Simulation summary

When the reaction O-H* + SnMe(NMe2)3 → O-Sn(NMe2)3* + CH4 (first ligand exchange) on OH-terminated α-cristobalite SiO2(101) with 4.9 OH nm⁻² as single silanols (periodic cell with a 1.63 nm² cross section) is calculated with r²SCAN+rVV10 (remark: this method missed its lab check on barriers; a barrierless path may exist), the forward barrier from the adsorbed state is 1.38 eV, the energy of the activated complex with the isolated reactants taken as zero is 0.03 eV and the activation barrier for the reverse reaction, starting from the adsorbed products is 1.87 eV.

When the reaction SnH2* → SnH* + H* (decomposition of an adsorbed fragment; the group's H moves to a surface Ge atom that is two bonds from its site) bridging the two atoms of one dimer (Ge and Ge) on clean Ge(001)-(2×1) apart from the reaction site (2.56 nm² slab cell) is calculated with HSE06-D3(BJ)//r²SCAN+rVV10 (remark: r2SCAN+rVV10 missed its lab check on barriers), the Ea is 0.54 eV and the activation energy of the reverse reaction is 1.56 eV.

When the reaction N-SiHCl2* + H → N-SiCl2* + H2 (hydrogen abstraction by a radical; following N-H* + SiHCl3 → N-SiHCl2* + HCl; the grafted Si is bonded to one NH of the surface) on (0001) surface of β-Si3N4 covered with NH2 (6.0 nm⁻²) and NH (6.0 nm⁻²) (periodic cell with a 1.50 nm² cross section) is calculated with r²SCAN+rVV10 (remark: not checked against measurements; no saddle was found), the forward energy barrier from the beginning of the minimum-energy path is 0.00 eV and the overall ΔE‡ including the desorption step (greatest rise from any state to any that follows it) is 0.05 eV.